When TaWIrNi5 (Amm2) is calculated with SG4, the atomic volume is 12 Å3/atom.

We ran optB86b-vdW on NpPt$_2$Ge$_2$ (I4/mmm, #139) (remark: not the ground state) and found that its computed bandgap is 0.0 eV.